Computed values

Calculations on a Zn atom (bonded to 4 O; to 5 O without the defect; 3.69 Å from the defect) at an O vacancy with one H 3.0 Å away (charge -1; as H on metal; the missing O was bonded to 1 In and 3 Zn; the metals nearest to the vacant site are Zn at 1.4 Å, Zn at 1.5 Å, In at 2.1 Å, Zn at 2.5 Å and Zn at 3.2 Å) in amorphous In-Zn oxide (In:Zn = 1:3) with LAK on r²SCAN geometries (remark: such values missed their lab check; a learned potential made the glass; it may ionize in a larger cell; metals trap two of the electrons, and in HSE06 such forms are almost never as stable as charge +1) yield a ⁶⁷Zn NQCC (C_Q) of 33.2 MHz.

With transition-state theory on HSE06-D3(BJ)//r²SCAN+rVV10, we obtain for the reaction Ga-O-H* + SiMe3(NMe2) → Ga-O-SiMe3* + HNMe2 (next cycle's ligand exchange; following O-H* + GaMe3 → O-GaMe2* + CH4 and then O-GaMe2* + H2O → O-GaMe(OH)* + CH4 and then O-GaMe(OH)* + H2O → O-Ga(OH)2* + CH4; the grafted Ga is bonded to one O and one OH of the surface) on low-cristobalite SiO<sub>2</sub>(101) carrying 4.9 single (Q³) SiOH groups per 100 Å² (lateral cell size 1.63 nm²) (remark: r2SCAN+rVV10 missed its lab check on barriers; a higher saddle may lie on the way; the barrier may be largely the molecule's release from another site; the starting surface has a lower form) a log10 of the rate constant (s⁻¹) for reaction from the adsorbed state at 100 °C of -6.1, a log10 of the rate constant (s⁻¹) for reaction from the adsorbed state at 200 °C of -2.4, a log10 of the rate constant (s⁻¹) for reaction from the adsorbed state at 300 °C of 0.1 and a log10 of the rate constant (s⁻¹) for reaction from the adsorbed state at 400 °C of 1.8.

Calculations on F_O in amorphous In-Ga-Zn-O (In:Ga:Zn = 2:1:2) (parent site O, CN = 4: Ga (1.82 Å), In (2.17, 2.27, 2.31 Å)) with DD-PBE0 (remark: a learned potential made the glass; not checked against measurements; one site in one model) yield a Fermi level, counted upwards from the conduction band minimum, at which the ion takes two electrons and parts into a neutral O vacancy and a distant ion (charge +1) of 0.55 eV.

With DD-PBE0 on HSE06 geometries, we obtain for an Al–La defect pair (Al<sub>Zr</sub>–La<sub>Zr</sub>) in monoclinic ZrO<sub>2</sub> (P2<sub>1</sub>/c) (charge -1, spin 1/2, about C1 symmetry, nucleus: Zr with 7 O at 2.08 to 2.22 Å, 3.1 Å from the atom with the most spin) (remark: this charge is never the stable one) a ⁹¹Zr quadrupole coupling constant C<sub>Q</sub> of -21.9 MHz and an atomic spin population (Voronoi partitioning) of -0.005 electrons.

Calculations on a Ga atom (neighbours O at 1.88, 1.88 and 1.90 Å; nearest metal Zn at 2.98 Å; 2.13 Å from the defect) with the most spin in its sphere at an O vacancy holding one H (charge 0; as H on metal; the missing O was bonded to 2 Ga and 1 Zn; nearest metals Ga at 2.0 Å, Zn at 2.0 Å, Ga at 2.1 Å, Ga at 3.4 Å and Zn at 3.9 Å) in non-crystalline In–Ga–Zn oxide with [In]:[Ga]:[Zn] = 1:3:2 with LAK on r²SCAN geometries (remark: not checked against measurements; a learned potential made the glass; the isotropic part lacks core polarization; this form is never the stable one in HSE06) yield a ⁶⁹Ga Fermi-contact hyperfine constant of 4061 MHz, a ⁶⁹Ga principal HFCC (smallest in magnitude) of 3971 MHz, a principal ⁶⁹Ga hyperfine coupling constant of intermediate magnitude of 3972 MHz and a principal ⁶⁹Ga hyperfine coupling constant of largest magnitude of 4240 MHz.

Calculations on the reaction SiH4* + Cl* → SiH3* + HCl* on Ru/Si-terminated CsCl-type RuSi(110) precovered with 7.2 Cl per nm² (lateral cell area: 0.97 nm²) with rev-vdW-DF2 (remark: the surface itself rearranges; the layer rearranges into a higher form than its reference, and a lower one may exist) yield a transition-state Si–H bond length for the bond being broken of 2.20 Å, a forming H-Cl bond distance at the TS of 1.51 Å, a ν<sub>imag</sub> of the transition state (magnitude, slab frozen) of 456 cm⁻¹, a net Bader charge of the adsorbate at the transition state of 0.11 e and a zero-point energy correction to the forward activation energy of -0.11 eV.

With DFT-r2SCAN, we obtain for an In atom (bonded to 5 O; to 6 O without the defect; 2.32 Å from the defect) at an O vacancy with one H 2.6 Å away (charge -1; as H on metal; the missing O was bonded to 3 In; the metals nearest to the vacant site are In at 1.9 Å, In at 2.2 Å, In at 2.3 Å, In at 2.9 Å and Zn at 3.2 Å) in non-crystalline In–Ga–Zn oxide with [In]:[Ga]:[Zn] = 10:1:1 (remark: such values missed their lab check, which had only other elements; a learned potential made the glass; it may ionize in a larger cell; metals trap two of the electrons, and in HSE06 such forms are almost never as stable as charge +1) a quadrupole coupling constant C_Q of ¹¹⁵In of -207 MHz and an asymmetry parameter of the nuclear quadrupole interaction of 0.46.

Calculations on the etch step (*Si)GeCl3 + H(g) → *Si• + GeHCl3(g) (H• breaking the last Ge-Si back bond, from the Ge side; once the site has reacted with 2 Cl2) on Si0.5Ge0.5(100)-(2×1), with one Cl on each dimer atom (at a site where one Ge atom starts bonded to Cl at 2.17, Cl at 2.17, Cl at 2.17, Si at 2.52 Å, 1.22 nm² cell) with RPBE//r²SCAN+rVV10 (remark: not checked against measurements; includes the strain of a crowded layer; one random arrangement of the alloy) yield an adsorption energy before reaction (negative if bound) of 0.07 eV and a reaction energy from the separated reactants to the separated products, at the best site found of -4.64 eV.

Calculations on Al on Hf's site next to Ti on Hf's site in HfZrO4 (Pc) (polar orthorhombic phase, Hf and Zr in alternate (001) planes, charge 0, spin 1/2, about C1 symmetry, nucleus: Zr with 7 O at 2.01 to 2.28 Å, 2.25 Å from the atom with the most spin) with DFT-HSE06 (remark: a lower, rearranged state exists; the isotropic part lacks core polarization) yield a ⁹¹Zr dipolar hyperfine term T (A∥ = a<sub>iso</sub> + 2T) of -0.49 MHz.

With DFT-r2SCAN, we obtain for the Ia-3 phase of In<sub>2</sub>O<sub>3</sub> with phosphorus incorporated at 3.12% of its indium sites (9.5×10²⁰ dopants per cm³) (periodic neutral impurity centers of point group 2, first coordination shell of 6 O, pristine r2SCAN lattice vectors, non-SOC calculation) (remark: not checked against measurements) an rms electron–impurity matrix element times supercell volume at momentum transfer 0.62 Å⁻¹, 1.21 eV from the band edge of 5 eV Å³.

With DFT-r2SCAN, we obtain for a Ta–H defect pair (Ta<sub>Hf</sub>–H<sub>i</sub>) in ferroelectric orthorhombic HfO<sub>2</sub> (charge 0, C1 symmetry, atom: the defect's H, with 1 Ta, 5 O and 1 Hf as neighbours) a highest local vibrational mode (LVM) frequency with only this atom allowed to move of 1829 cm⁻¹, a single-atom vibrational frequency along the axis of intermediate stiffness with all other atoms frozen of 1256 cm⁻¹ and a single-atom vibrational frequency in the softest direction with all other atoms frozen of 1185 cm⁻¹.

With DD-PBE0 on HSE06 geometries, we obtain for a Cl–Ge defect pair (Cl<sub>O</sub>–Ge<sub>Al</sub>) in α-Al<sub>2</sub>O<sub>3</sub> (R-3c) (charge -1, spin 1/2, about C1 symmetry, nucleus: Ge with 3 O at 2.01 to 2.10 Å and 1 Cl at 2.65 Å, part of the defect and with the most spin) a germanium-73 quadrupole coupling constant (QCC) of 159 MHz and an atomic spin population (Voronoi partitioning) of 0.546 electrons.

With DFT-r2SCAN, we obtain for a Mg–Li defect pair (Mg<sub>Zn</sub>–Li<sub>i</sub>) in ZnO (charge +1, Cs symmetry, local vibrational mode: the highest of 5) (remark: its lab check passed, but had no case like this; may lie within the host's longitudinal optical band) a harmonic isotope shift for ⁷Li → ⁶Li substitution at the defect Li site of 21.1 cm⁻¹.

With DFT-r2SCAN, we obtain for an excess Ir atom in non-crystalline HfSiO<sub>4</sub> (q = +1, cell-to-cell mean) (remark: a learned potential made the glass) a strain energy of the glass in the initial state of migration of 1.99 eV.

Calculations on an excess Ru atom in non-crystalline La<sub>2</sub>O<sub>3</sub> (cell average, taking the minimum-energy configuration from each cell) with DFT-r2SCAN (remark: not checked against measurements; a learned potential made the glass; charge or spin leaves the guest in some cells) yield an ε(+1/0) − E<sub>v</sub> of 2.70 eV.

With r²SCAN+rVV10, we obtain for HfO<sub>2</sub> (polar orthorhombic Pca2₁) doped with Y on 6.25% of the cation sublattice and charge-balanced by vacancies on 1.56% of O sites ((111) thin film, -3% epitaxial strain, one Hf<sub>30</sub>Y<sub>2</sub>O<sub>63</sub> SQS supercell, lowest unconstrained path found for ferroelectric switching of 32 f.u.) (remark: the saddle is unconfirmed) a volume per cation site (TS) of 32.78 Å³ and a calculated energy band gap (at the transition state) of 4.53 eV.

Calculations on a Ga atom (bonded to 4 O; 2.93 Å from the defect) at an O vacancy with one H 2.2 Å away (charge -1; as H on metal; the missing O was bonded to 2 In and 1 Ga; the metals nearest to the vacant site are In at 1.4 Å, In at 1.9 Å, Ga at 2.9 Å, Zn at 3.0 Å and Ga at 3.1 Å) in underdense amorphous InGaZnO<sub>4</sub> of density 5.53 g/cm³ with HSE06 on r²SCAN geometries (remark: such values missed their lab check; a learned potential made the glass; it may ionize in a larger cell; metals trap two of the electrons, and in HSE06 such forms are almost never as stable as charge +1) yield a ⁷¹Ga NMR quadrupolar coupling parameter C_Q of 15.4 MHz.

With harmonic transition-state theory on rev-vdW-DF2, we obtain for the dissociation of adsorbed NH<sub>3</sub> into adsorbed NH<sub>2</sub> and H on CO-precovered Ir(111) (7.8 CO per nm²) (lateral cell area: 1.03 nm²) (remark: this method missed its lab check on clean surfaces' barriers; the layer rearranges into a higher form than its reference, and a lower one may exist) a log10 of the forward rate coefficient in s⁻¹ at 200 °C of 0.8, a log10 of the forward rate coefficient in s⁻¹ at 300 °C of 3.0, a log10 of the forward rate coefficient in s⁻¹ at 400 °C of 4.6, a log10 of the backward rate constant in site⁻¹ s⁻¹ at 300 °C and unit coverages of 5.5 and a log10 of the probability of reaction per impinging gas molecule at 300 °C, provided the layer does not block it of -6.5.

With DFT-r2SCAN, we obtain for an Al atom occupying a Si lattice site in Pd<sub>2</sub>Si (P-62m) (energetically preferred site among the inequivalent ones) (remark: not checked against measurements) a solution energy of Al relative to bulk Al and bulk Si of -0.47 eV.

With DFT-r2SCAN, we obtain for an O atom (bonded to 2 Ga and 1 Zn at 1.82 to 2.08 Å) in amorphous In-Ga-Zn oxide (In:Ga:Zn = 1:4:1) (defect-free, quenched sample 8) (remark: such values missed their lab check; a learned potential made the glass; the sign means little, as η is near 1) a ¹⁷O NMR quadrupolar coupling parameter C_Q of 3.81 MHz and an asymmetry parameter of the nuclear quadrupole interaction of 1.

Calculations on a near-interfacial O vacancy in the Al<sub>2</sub>O<sub>3</sub>/In<sub>0.5</sub>Ga<sub>0.5</sub>As(001) heterostructure (As-terminated substrate) (2.1 Å into the amorphous Al2O3 from interface 2, the lower As-terminated (001) face of In0.5Ga0.5As against Al2O3, at a site bonded to 3 Al) with DFT-HSE06 (remark: one site in one model; shallow levels aren't counted) yield a charge state with the lowest formation energy at every Fermi level in the In<sub>0.5</sub>Ga<sub>0.5</sub>As gap of 0.00 e.

Calculations on the band of the symmetric N-H stretch of weakly hydrogen-bonded NH2 bonded to Hf and Si (one mode per cell) at the reacting site after the step N-H* + HfBr4 → N-HfBr3* + HBr on β-Si3N4(0001) with 6.0 NH2 and 6.0 NH per nm² (1.5 nm² cell) with rev-vdW-DF2 (remark: such values missed their lab check in r2SCAN+rVV10; the product may have lower forms) yield a harmonic wavenumber of 3320 cm⁻¹.

Calculations on the reaction H(surface) + HBr(g) → Br(surface) + H2(g) on 4H-SiC(0001), with one H on each top Si atom, after replacing 1.0 H per nm² by Br (0.98 nm² cell) with RPBE//r²SCAN+rVV10 (remark: r2SCAN+rVV10 missed its lab check on metals; on the hexagonally stacked one of this polytype's two terraces) yield an avg. reaction energy, zero to current coverage of -0.56 eV.

Calculations on a Ge dangling bond backed by two Si and one Ge near the interface of SiO<sub>2</sub> on relaxed Si<sub>0.25</sub>Ge<sub>0.75</sub>(001) (1.4 Å into the Si0.25Ge0.75 from interface 1, total charge 0, reaction: Ge• + HCl → Ge-Cl + H) with r²SCAN+rVV10 (remark: one path at one site in one model; the released atom ends up bonded, not free; not checked against measurements) yield a forward reaction barrier of 0.90 eV, a reverse activation energy of 1.08 eV and an energy change of the reaction (products minus reactants) of -0.17 eV.